Simulation summary

compound	space group	system	functional	remark	D(E) averaged from about 0.4 eV below to about 0.4 eV above EF [states/eV per atom]
Mo6BiSe8	R-3	neutral Mo vacancy, 30-atom cell	r²SCAN	-	0.346
NaCl-type ThC	-	O replacing C (O_C), 1 in every 16 substituted	r2SCAN+D3(BJ)	-	0.413
Sc2Cu3Ga	R-3m	Si substituting for Ga, 1 in 4	LDA	-	0.863
Hf1 W2	P6_3/mmc	-	GGA-PBEsol	-	0.524
C1 Mg1 Ti3	Pm-3m	neutral Mg-on-Ti antisite defect (Mg_Ti), 40-atom simulation cell	BLYP	-	0.728
NbZn2Al	P4/mmm	-	OFR2	-	0.242
Ag5 Al7 Cu2	P-6m2	Si replacing Al (Si_Al) (site 1 of 4), dopant: Si, 14.3%	r²SCAN	doubtful: the cells may differ in a second way, such as a distortion that only some of them made, so their differences needn't come from the stated change	0.231
Al16 Rh7 Ti6	Fm-3m	neutral Al-on-Rh antisite defect (Al_Rh) (site 1 of 2), 29-atom simulation cell	r²SCAN	-	0.349